Q: What does HSE06 hybrid DFT give for cubic Cs2KCrBr6 (Fm-3m)?
A: The highest spin magnetic moment among all atomic sites is 3.022 Bohr magnetons.

Task: estimate the TASK result for V(Ir) (q = 0) in tetragonal Y2IrNiB2N2 (P-4m2) (supercell of 32 atoms).
Answer: N(E) within ~0.4 eV of EF 0.273 states/eV per atom

Q: What does r2SCAN+rVV10+SOC give for Sn(Bi) (site 2 of 2) in trigonal CuBi4Te7 (P-3m1) (1-in-12 replacement)?
A: The N(E) within ~0.4 eV of EF is 0.460 states/eV per atom.

Q: What does TPSS give for a (11-20) slab of trigonal Zn3S2Se (P3m1) (5.8 Å slab)?
A: The E_vac − E_VBM is 5.9 eV.

Q: What does HISS+SOC give for a (110) slab of orthorhombic Ba4P2O (Cmce) (6.5 Å slab)?
A: The calculated bandgap energy is 1.4 eV.

Task: estimate the DFT (PBEsol) result for Se(S) (site 1 of 2) in monoclinic ordered CuAlS1.5Te0.5 (C2) (1-in-12 replacement).
Answer: calculated largest energy gap near the Fermi level 1.104 eV and calculated HOMO-LUMO gap 1.104 eV

Q: What does DFT (PBEsol) give for In substituting for Pd in Zr2Pd2Cu2GaAl (P-4m2) (12.5% In)?
A: The N(E) within ~0.4 eV of EF is 0.319 states/eV per atom.

Task: estimate the HSE06 hybrid DFT result for the (100) surface of Ca4FeO5 (I4/m) (14.7 Å film).
Answer: total magnetic moment per atom 0.4 μ_B/atom

Task: estimate the HSE06 hybrid DFT result for Ge(Si) in monoclinic BaAg2SiSTe3 (Cm) (1-in-4 replacement).
Answer: calculated largest energy gap near the Fermi level 1.349 eV and calculated HOMO-LUMO gap 1.349 eV

Q: What does PET-OMat-S (machine-learned potential) give for cubic TaMnFeSn (F-43m)?
A: The E_f is -0.1 eV/atom.

Q: What does HSE06 hybrid DFT give for monoclinic Sr6SeTe5 (C2/m)?
A: The calculated largest energy gap near the Fermi level is 2.538 eV and the calculated HOMO-LUMO gap is 2.538 eV.

Task: estimate the HSE06 hybrid DFT result for a (100) slab of monoclinic V7W2Mo2 (C2/m) (10.8 Å slab).
Answer: N(E) within ~0.2 eV of EF 0.727 states/eV per atom

Q: What does HSE06 hybrid DFT give for the (010) surface of WRh5 (Amm2) (4.1 Å film)?
A: The calculated bandgap energy is 0.0 eV.

Q: What does HSE06 hybrid DFT give for a (11-20) slab of rhombohedral Co2AgCu (R-3m) (6.5 Å slab)?
A: The calculated bandgap energy is 0.0 eV.

Task: estimate the HSE06 hybrid DFT result for a (110) slab of tetragonal FeNiZn2 (P4/mmm) (7.4 Å slab).
Answer: N(E) within ~0.2 eV of EF 0.309 states/eV per atom, spin polarisation near the Fermi level -13.56 % and highest spin magnetic moment among all atomic sites 3.128 Bohr magnetons

Q: What does DFT (PBEsol) give for the (100) surface of Ir3Zn7 (C2/m) (20.0 Å film)?
A: The N(E) within ~0.2 eV of EF is 0.328 states/eV per atom.

Task: estimate the r2SCAN meta-GGA result for the (100) surface of BaMg2AuSi (I4mm) (6.8 Å film) (remark: doubtful).
Answer: N(E) within ~0.2 eV of EF 0.543 states/eV per atom

Task: estimate the PET-OMAD-S (machine-learned potential) result for a neutral N vacancy (next to 1 Hf and 5 Ti) in HfTi2N3 (P4/nmm) (48-atom cell, from the pure elements).
Answer: formation energy 2.9 eV

Q: What does r2SCAN meta-GGA give for a (001) thin film of Ir2NiGe4 (thickness: approx. 11 Å, indexing: ordered cell)?
A: The work function Φ is 4.8 eV.

Task: estimate the r2SCAN meta-GGA result for Au(Cu) in monoclinic KH3Cu2S2O10 (C2/m) (1-in-4 replacement).
Answer: lattice parameter a 9.224 angstrom, lattice parameter b 6.392 angstrom, c-axis lattice parameter 7.747 angstrom, mean dopant-site bond length (CN = 4) 2.158 angstrom and change in cell volume per atom 4.312 %

Task: estimate the HSE06 hybrid DFT result for monoclinic CsAg3Te2 (C2/m).
Answer: lattice parameter a 10.75 angstrom, lattice parameter b 6.201 angstrom, c-axis lattice parameter 7.436 angstrom, crystallographic density Dx 4.769 g/cm³, nearest-neighbor distance averaged over all atoms 2.888 angstrom and mean separation ⟨d⟩ between cesium and its 6 closest neighbors 3.981 angstrom

Q: What does r2SCAN meta-GGA give for rhombohedral La2CuAl6Si4 (R-3m)?
A: The lattice parameter a is 4.169 angstrom, the c-axis lattice parameter is 52.65 angstrom, the crystallographic density Dx is 3.870 g/cm³, the nearest-neighbor distance averaged over all atoms is 2.587 angstrom and the minimum interatomic distance is 2.462 angstrom.

Task: estimate the N12-SX result for triclinic ordered Sr0.5Ca0.5AgO2 (P-1).
Answer: calculated bandgap energy 1.2 eV

Q: What does BEEF-vdW give for Au(Cu) (14-fold site) in monoclinic WRuCu2Al6 (C2) (1-in-6 replacement) (remark: doubtful: it includes the strain energy of another functional's geometry)?
A: The substitution energy E_sub is -0.2 eV.

Q: What does DFT (PBEsol) give for the (010) surface of Pd5Sn (Cmmm) (11.4 Å film)?
A: The work function Φ is 5.0 eV.

Q: What does r2SCAN meta-GGA give for V(Al) (q = 0) (next to 9 Al and 2 Co) in orthorhombic FeCoAl12 (Amm2) (supercell of 28 atoms)?
A: The N(E) within ~0.4 eV of EF is 0.308 states/eV per atom.

Task: estimate the HSE06+D3 result for a two-dimensional crystal of orthorhombic Pd2Se3 (Cmcm) (layer count 1).
Answer: calculated bandgap energy 1.4 eV

Task: estimate the HSE12s result for a (010) slab of monoclinic Ba2SrAl2As4 (C2/m) (6.2 Å slab) (remark: doubtful: it includes the strain energy of another functional's geometry).
Answer: surface formation energy 0.9 J/m²

Q: What does DFT (PBEsol) give for tetragonal Ca5Zn4Ge (P4/mmm)?
A: The N(E) within ~0.2 eV of EF is 0.652 states/eV per atom.

Q: What does r2SCAN meta-GGA give for Cu substituting for Pt (site 2 of 2) in Pt3Si (Pnma) (1 in 24)?
A: The substitution energy E_sub is 0.4 eV.

Q: What does r2SCAN meta-GGA give for a (001) slab of monoclinic Au5Zn2Al2 (C2/m) (5.2 Å slab)?
A: The N(E) within ~0.2 eV of EF is 0.268 states/eV per atom.

Q: What does DFT (PBEsol) give for trigonal RhCo (P-3m1)?
A: The N(E) within ~0.2 eV of EF is 1.312 states/eV per atom, the spin polarisation near the Fermi level is -19.10 % and the highest spin magnetic moment among all atomic sites is 1.744 Bohr magnetons.